r²SCAN gives cubic HoLu₃ (Pm-3m) a density of 9.61 g/cm³ and a states at Fermi level of 1.59 per eV per atom.

r²SCAN predicts that rhombohedral cadmium zirconate (R3c) has a density of 6.43 g/cm³, an energy above competing phases of 36 meV/atom and a cohesive energy of 5.77 eV/atom.

r2SCAN+rVV10 predicts that NaTlCl2 (Fd-3m) has a density of 4.64 g/cm³, an energy above competing phases of 40 meV/atom and a cohesive energy of 3.17 eV/atom.

r2SCAN+rVV10 predicts that fergusonite LaNbO4 (C2/c) has a density of 5.94 g/cm³, an energy above competing phases of -84 meV/atom and a cohesive energy of 7.20 eV/atom. In experiments on LaNbO4 (C2/c), the density is 5.906 g/cm³ (monoclinic, powder, X-ray density, XRD unit cell).

r²SCAN gives orthorhombic CdSnF₄ (Aem2) a density of 5.62 g/cm³, an energy above competing phases of 28 meV/atom and a cohesive energy of 3.73 eV/atom.

r2SCAN+rVV10 gives monoclinic NbO₂(ClO₂) (Cc) a density of 3.61 g/cm³, an energy above competing phases of 250 meV/atom and a cohesive energy of 4.76 eV/atom.

r2SCAN+rVV10 gives monoclinic NaOH·2H₂O (Cm) a density of 1.79 g/cm³, an energy above competing phases of 11 meV/atom and a cohesive energy of 3.59 eV/atom.

r²SCAN gives orthorhombic MgPb₃ (Immm) a density of 9.34 g/cm³, an energy above competing phases of 78 meV/atom, a cohesive energy of 2.53 eV/atom and a states at Fermi level of 0.51 per eV per atom.